Simulation summary

Within LAK + Landauer transport, the fcc Cu(111) / 4 atomic planes of bcc Ta(110) / hcp Ru(0001) junction (bottom layer first, near-coincidence cell with 25, 18 and 22 surface unit cells, strain no more than 1.4%, twist angles between neighbouring crystals' close-packed directions θ_1 = 10°, θ_2 = 5°) (remark: the same calculation in r2SCAN missed its lab check on sharp joins of pure metals; an idealized interface) is found to have a specific resistance of 2.05 fΩ m², a mean electron reflection probability (incident from the lower Cu) of 67.8 %, a mean electron reflection probability (incident from the upper Ru) of 78.9 % and a Landauer conductance per area of 0.3583 ×10¹⁵ S/m².
the Σ7 (321)[-111] symmetric tilt grain boundary in fcc Cu was studied in LAK + Landauer transport (remark: the same calculation in r2SCAN missed its lab check), where its specific resistance equals 0.163 fΩ m², its mean electron reflection probability equals 15.7 % and its Landauer conductance per area equals 0.9625 ×10¹⁵ S/m².
Within PBEsol + Landauer transport, CsCl-type RuAl(110) / 3.2 O atoms nm⁻² / CsCl-type RuAl(110) (sequence from the lowest layer up, close-packed atomic rows parallel to each other) (remark: the same calculation in r2SCAN missed its lab check on sharp joins of pure metals; an idealized interface) is found to have a specific resistance of 0.532 fΩ m², a mean electron reflection probability of 42.1 % and a Landauer conductance per area of 0.7907 ×10¹⁵ S/m².
Within r2SCAN + Landauer transport, the 82° (-1 3 -2)/(-1 0 1) asymmetric grain boundary in C54-TiSi2 (cell setting with a < b < c) (remark: this method missed its lab check on pure metals' clean boundaries; a lower structure may exist; a form of nearly equal energy has another resistance) is found to have a specific resistance of 2.01 fΩ m², a mean electron reflection probability (incident from the (-1 3 -2) grain) of 55.6 %, a mean electron reflection probability (incident from the (-1 0 1) grain) of 56.7 % and a Landauer conductance per area of 0.2795 ×10¹⁵ S/m².
Within PBEsol + Landauer transport, the Σ79 (10 7 3)[-111] symmetric tilt grain boundary in bcc W (remark: the same calculation in r2SCAN missed its lab check) is found to have a specific resistance of 1.20 fΩ m², a mean electron reflection probability of 52.2 % and a Landauer conductance per area of 0.4362 ×10¹⁵ S/m².
Within r2SCAN + Landauer transport, the Σ11 (332)[1-10] symmetric tilt grain boundary in CsCl-type RhAl (remark: this method missed its lab check on pure metals' clean boundaries) is found to have a specific resistance of 3.57 fΩ m², a mean electron reflection probability of 60.1 % and a Landauer conductance per area of 0.1681 ×10¹⁵ S/m².
the 111° asymmetrical (1 0 1)/(-5 -3 1) grain boundary of NiSi (MnP structure) was studied in r2SCAN + Landauer transport (remark: this method missed its lab check on pure metals' clean boundaries; may not be converged), where its specific resistance equals 1.72 fΩ m², its mean electron reflection probability (incident from the (1 0 1) grain) equals 51.3 %, its mean electron reflection probability (incident from the (-5 -3 1) grain) equals 50.7 % and its Landauer conductance per area equals 0.2971 ×10¹⁵ S/m².
the Σ25 (710)[001] symmetric tilt grain boundary in bcc Ta was studied in LAK + Landauer transport (remark: the same calculation in r2SCAN missed its lab check), where its specific resistance equals 0.490 fΩ m², its mean electron reflection probability equals 45.3 % and its Landauer conductance per area equals 0.9257 ×10¹⁵ S/m².
Al substituting for Cu at the asymmetric 37° grain boundary (-4 -3 5)/(-1 0 1) in θ-CuAl2 (antisites at 6.94 at./nm² in the lowest-energy distribution found) was studied in LAK + Landauer transport (remark: the same calculation in r2SCAN missed its lab check on pure metals' clean boundaries; a lower structure may exist), where its specific resistance equals 0.666 fΩ m², its mean electron reflection probability (incident from the (-4 -3 5) grain) equals 38.8 %, its mean electron reflection probability (incident from the (-1 0 1) grain) equals 39.2 % and its Landauer conductance per area equals 0.5860 ×10¹⁵ S/m².
Within PBEsol with spin–orbit coupling + Landauer transport, the asymmetric 40.5° grain boundary (5 -14 3)/(-5 -13 6) (Σ23) in fcc Ir (remark: the same calculation in r2SCAN missed its lab check) is found to have a specific resistance of 0.697 fΩ m², a mean electron reflection probability (incident from the (5 -14 3) grain) of 57.6 %, a mean electron reflection probability (incident from the (-5 -13 6) grain) of 57.1 % and a Landauer conductance per area of 0.8233 ×10¹⁵ S/m².
Within r2SCAN + Landauer transport, the fcc Rh(111)/O (28.4 atoms/nm²)/fcc Rh(111) interface (layers from bottom to top, close-packed rows in parallel, the two leads related by a twin) (remark: this method missed its lab check on sharp joins of pure metals; an idealized interface; it has moments that may be an artifact) is found to have a specific resistance of 5.23 fΩ m², a mean electron reflection probability of 91.9 % and a Landauer conductance per area of 0.1759 ×10¹⁵ S/m².
Within PBEsol + Landauer transport, the B20 CoSi(001) / 7 atomic planes of N-terminated rock-salt TaN(111) / B20 CoSi(001) junction (bottom layer first, near-coincidence cell with 5, 12 and 5 surface unit cells, strain no more than 2.7%, twist angles between neighbouring crystals' close-packed directions θ_1 = 7°, θ_2 = 7°) (remark: the same calculation in r2SCAN missed its lab check on sharp joins of pure metals; an idealized interface; a layer is distorted or partly rebuilt; may not be converged; sensitive to the cell, as the crystal has few channels; its magnetic state is unsure; a lower structure may exist) is found to have a specific resistance of 39.0 fΩ m², a mean electron reflection probability of 75.5 % and a Landauer conductance per area of 0.01933 ×10¹⁵ S/m².
the contact between (111)-oriented fcc Ir and (110)-oriented CsCl-type RhAl (ordered bottom → top, 15:8 lateral supercell, strained ≤1.6%, close-packed directions in parallel) was studied in r2SCAN + Landauer transport (remark: this method missed its lab check on sharp joins of pure metals; an idealized interface), where its specific resistance equals 2.39 fΩ m², its mean electron reflection probability (incident from the lower Ir) equals 86.0 %, its mean electron reflection probability (incident from the upper RhAl) equals 38.6 % and its Landauer conductance per area equals 0.2608 ×10¹⁵ S/m².
Within PBEsol + Landauer transport, the (21-32) boundary between twin-related grains of close-packed hexagonal Ru (remark: the same calculation in r2SCAN missed its lab check) is found to have a specific resistance of 0.753 fΩ m², a mean electron reflection probability of 54.5 % and a Landauer conductance per area of 0.7239 ×10¹⁵ S/m².
the Σ7 (41-50) twin boundary in WC-type TaN was studied in r2SCAN + Landauer transport (remark: this method missed its lab check on pure metals' clean boundaries; a lower structure may exist; sensitive to the cell, as the crystal has few channels), where its specific resistance equals 118 fΩ m², its mean electron reflection probability equals 80.4 % and its Landauer conductance per area equals 0.006829 ×10¹⁵ S/m².
Within PBEsol + Landauer transport, the (10-13) twin boundary in WC-type WC (remark: the same calculation in r2SCAN missed its lab check on pure metals' clean boundaries) is found to have a specific resistance of 9.07 fΩ m², a mean electron reflection probability of 71.2 % and a Landauer conductance per area of 0.07847 ×10¹⁵ S/m².